1. Sr4SnO6 in R-3c: DFT (r2SCAN) ε∞ 3.63, ε0 − ε∞ 11.5, refractive index 1.90, optical anisotropy Δn 0.037, reflectance R (hν < Eg) 0.097, electronic polarizability volume 19.0 Å³ per formula unit
2. Na2Ca3Ta2O9 in R32: DFT (r2SCAN) ε∞ 3.35, ε0 − ε∞ 9.08, refractive index 1.83, optical anisotropy Δn 0.064, reflectance R (hν < Eg) 0.086, electronic polarizability volume 23.5 Å³ per formula unit
3. holmium(III) hydroxide (Ho(OH)3) in P6_3/m: DFT (r2SCAN) ε∞ 3.15, refractive index 1.77, optical anisotropy Δn 0.054, reflectance R (hν < Eg) 0.078, electronic polarizability volume 5.86 Å³ per formula unit, wavenumber of the highest-lying longitudinal polar phonon 3803 cm-1
4. lanthanum selenite (La2(SeO3)3) in Pnma: DFT (r2SCAN) ε∞ 3.57, ε0 − ε∞ 8.11, refractive index 1.89, optical anisotropy Δn 0.045, reflectance R (hν < Eg) 0.095, electronic polarizability volume 23.7 Å³ per formula unit
5. cubic boron arsenide in F-43m: hybrid DFT (HSE06) ε∞ 8.93, refractive index 2.99, optical anisotropy Δn 0.000, reflectance R (hν < Eg) 0.249, electronic polarizability volume 4.74 Å³ per formula unit; vs measured: refractive index 3.29 (zincblende, 298 K)
6. α-rhombohedral boron: hybrid DFT (HSE06) ε∞ 8.38, refractive index 2.90, optical anisotropy Δn 0.382, reflectance R (hν < Eg) 0.237, electronic polarizability volume 1.23 Å³ per formula unit; vs measured: B (beta-rhombohedral, R-3m): electronic permittivity 8.4 (polycrystal, short-wavelength side of the 21 um absorption band); B (phase not stated): refractive index 3.2 (at 1000 nm)
7. BaY4Si5O17 in P2_1/m: DFT (r2SCAN) ε∞ 3.05, ε0 − ε∞ 6.60, refractive index 1.75, optical anisotropy Δn 0.030, reflectance R (hν < Eg) 0.074, electronic polarizability volume 35.0 Å³ per formula unit
8. SrV2(P2O7)2 in P-1: r2SCAN+U and HSE06 ε∞ 2.90, ε0 − ε∞ 6.23, refractive index 1.70, optical anisotropy Δn 0.056, reflectance R (hν < Eg) 0.068, electronic polarizability volume 24.0 Å³ per formula unit
9. barium hypophosphite (Ba(H2PO2)2) in Ccce: r2SCAN and r2SCAN+rVV10 ε∞ 2.68, ε0 − ε∞ 2.48, refractive index 1.64, optical anisotropy Δn 0.023, reflectance R (hν < Eg) 0.058, electronic polarizability volume 12.4 Å³ per formula unit
10. Cu2ScAlO4 in P-3m1: DFT (r2SCAN) ε∞ 5.39, ε0 − ε∞ 5.36, refractive index 2.32, optical anisotropy Δn 0.261, reflectance R (hν < Eg) 0.158, electronic polarizability volume 12.8 Å³ per formula unit
11. Bi3TiSbO9 in P2_1: hybrid DFT (HSE06) ε∞ 5.27, refractive index 2.29, optical anisotropy Δn 0.061, reflectance R (hν < Eg) 0.154, electronic polarizability volume 26.2 Å³ per formula unit
12. Rb2KBiF6 in Fm-3m: DFT (r2SCAN) (remark: has imaginary modes) ε∞ 2.14, refractive index 1.46, optical anisotropy Δn 0.000, reflectance R (hν < Eg) 0.035, electronic polarizability volume 14.0 Å³ per formula unit, wavenumber of the highest-lying longitudinal polar phonon 425 cm-1
13. cadmium cyanamide (CdCN2) in R-3m: hybrid DFT (HSE06) ε∞ 3.99, refractive index 2.00, optical anisotropy Δn 0.631, reflectance R (hν < Eg) 0.111, electronic polarizability volume 6.30 Å³ per formula unit
14. LiPb2B5O10 in P2_1/m: DFT (r2SCAN) ε∞ 3.39, ε0 − ε∞ 19.7, refractive index 1.84, optical anisotropy Δn 0.042, reflectance R (hν < Eg) 0.088, electronic polarizability volume 21.6 Å³ per formula unit
15. YSnF7 in P2_1: DFT (r2SCAN) ε∞ 2.16, ε0 − ε∞ 4.15, refractive index 1.47, optical anisotropy Δn 0.011, reflectance R (hν < Eg) 0.036, electronic polarizability volume 8.92 Å³ per formula unit
16. ScIrO4 in P21/c: hybrid DFT (HSE06) ε∞ 10.5, refractive index 3.24, optical anisotropy Δn 0.772, reflectance R (hν < Eg) 0.279, electronic polarizability volume 12.2 Å³ per formula unit